crystal	symmetry	case	method	result
ZrSe2	R-3m	+1.5% biaxial strain in the (0001) plane, other dimensions held	optB88-vdW	strain energy 4.506 meV/atom; average in-plane stress (tensile positive) 1.815 GPa
NiCu3	#221	-	EAM (force field)	volume 11.6 Å3/atom
InTlNa2Br4	#10	-	r2SCAN	static dielectric constant 14.4
ordered CaBr0.5Cl3.5	#1	-	optB88-vdW	formation enthalpy -1.70 eV/atom
Ba2GeS2Se2	#11	-	r2SCAN	mean Ge–neighbor distance (4 nearest neighbors) 2.282 Å
Sc2Cu3In2	R-3m	-	HSE12s	DOS near E_F (about ±0.2 eV) 0.481 states/eV per atom
TaCs2OBr5	#107	-	PBEsol	one-third of the trace of the high-frequency dielectric tensor 3.439; n_∞ (orientational average) 1.854; extraordinary minus ordinary refractive index -0.131
PtPd	P63/mmc	-	PBEsol+DMFT	largest local d moment surviving at long times in the paramagnet 0.101 μ_B; max. instantaneous d moment 0.741 μ_B; ratio of the quasiparticle effective mass to the band mass 1.089